MgSn3O4 (Pmm2) / revTPSS / direction-averaged hole mass m$_{h}$ (harmonic mean) 0.591 mₑ
Al₆GaInAs₈ (P1) / MACE-MPA-0+D3(BJ) (machine-learned potential) / atomic volume 23.4 Å^3/atom
monoclinic SnPtS$_{4}$ (C2/m), 2D sheet, layer count 2 / PBE+D3(BJ) / EA 4.80 eV
Co2NiSi6 (P-3m1), neutral Ni vacancy, 36-atom cell / PBE / mean outward NN displacement Δr around the defect -0.077 Å / max. displacement of host atoms 0.103 Å
3R-WS$_{2}$, 2D sheet, layer count 3 / LDA / cleavage energy E$_{cl}$ 0.30 J m-2
orthorhombic NiZnAs$_{2}$Te$_{2}$ (Pmn2$_{1}$), (100) surface plane, 4.3 Å slab / PBEsol / surface formation energy 0.37 J m-2
TiSi, film with its surfaces parallel to the (001) planes, thickness ≈ 10 Å, Pt substituted for the outermost Si / PBEsol (remark: doubtful) / work function Φ 4.48 eV
monoclinic SnPtS$_{2}$Se$_{2}$ (C2/m) / r2SCAN+rVV10 (remark: doubtful) / DOS near E$_{F}$ (about ±0.2 eV) 0.037 states/eV per atom
MgZn3O4 (Pm-3m) / PBEsol / atomic volume 9.7 Å^3/atom
3R-MoS2 (R3m), sheet, 2 layers / LDA (remark: doubtful) / EA 4.37 eV; vs experimental value: MoS2 (P63/mmc): electron affinity 4 eV
hexagonal TiMo$_{3}$N$_{4}$ (P6$_{3}$/mmc) / LDA / DOS near E$_{F}$ (about ±0.4 eV) 0.449 states/eV per atom
rhombohedral ordered Sn$_{0.2}$Ge$_{0.2}$Si$_{0.6}$ (R3m), $\mathrm{Al_{Si}}$ defect (site 2 of 6), 1/18 substitution / rev-vdW-DF2 (remark: doubtful) / DOS near E$_{F}$ (about ±0.4 eV) 0.104 states/eV per atom